Simulation summary

PET-OMat-S (machine-learned potential) run on GeSi2N4 (Imma), Ge_Si[0] (4-fold site), 28 atoms per supercell, pure elements as reference finished: E_f = 1.98 eV
MACE-MPA-0 (machine-learned potential) run on Al5BP6 (Cm), Al_i[0], 36 atoms per supercell, pure elements as reference finished: E_f = 0.37 eV
DFT (PBE) run on YPtBi (F-43m), Bi_i[0], 24 atoms per supercell, pure elements as reference (remark: doubtful) finished: E_f = 3.62 eV
PET-MAD-S 1.6 (machine-learned potential) run on ordered PtS0.4Se1.6 (P-3m1), Se_S[0], 45 atoms per supercell, pure elements as reference (remark: doubtful: it includes the strain energy of another functional's geometry) finished: E_f = 0.05 eV
r2SCAN meta-GGA run on ordered GeS0.25Te0.75 (Pm), Ge_Te[0] (site 3 of 3), 32 atoms per supercell, pure elements as reference (remark: doubtful) finished: E_f = 1.40 eV
DFT (PBE) run on CdZn2Te3 (Cm), Zn_Cd[0] (site 1 of 2), 36 atoms per supercell, pure elements as reference finished: E_f = -0.08 eV
MACE-MPA-0 (machine-learned potential) run on ordered Zr0.5Ti0.5O2 (Pmc21), Va_Ti[0], 24 atoms per supercell, pure elements as reference (remark: doubtful) finished: E_f = 15.36 eV
vdW-DF2 run on Ti2HfCN2 (P3m1), Va_Hf[0], 24 atoms per supercell, pure elements as reference (remark: doubtful: it includes the strain energy of another functional's geometry) finished: E_f = 3.05 eV